DFT results

According to DFT (PBEsol), Cs5AuO2Te (space group P4/mmm, #123) (-0.75% uniaxial strain along [001]) (remark: doubtful) has a reciprocal of the direction-averaged inverse hole effective mass of 1.651 m_0.